Calculated properties

* α-Bi₂Pd(010) surface, thickness t = 8.7 Å: PBE surface energy per unit area 0.59 J/m2
* NbS₈Sn₂Ti in P3m1, As at the S position (As(S)) (site 2 of 8), with 4.17% arsenic: PBE+D3(BJ) unit cell dimension a 3.523 angstrom, cell length c 22.57 angstrom, mean dopant–neighbour distance over the 3 closest atoms 2.580 angstrom, change in cell volume per atom -0.692 %
* C₄HfMoSi₂ in P3m1, W at the Mo position (W(Mo)), substitution level 1/4: PET-OMat-S (machine-learned potential) substitution energy E_sub 0.09 eV
* Br₂CoCrS₂ in Pmm2: rev-vdW-DF2 mean atomic volume 20.8 Å3/atom
* CaO₄Pd₃ in Pm3̄n: PBE average DOS within approximately ±0.4 eV of the Fermi level 0.179 states/eV per atom
* karrooite (MgTi2O5) in Cmcm, (001) surface, 10.1 Å film: PBE conduction band minimum below the vacuum level 3.93 eV
* ordered Ta₀.₅Nb₀.₅N in Cm, neutral Ta-on-Nb antisite (Ta(Nb)) (site 2 of 2), vs. pure elements, 24 atoms/cell: r2SCAN formation enthalpy 0.06 eV
* scheelite-type AgO₄Re: r2SCAN unit cell dimension a 5.367 angstrom, cell length c 11.58 angstrom [expt.: a = 5.36 Å (tetragonal)]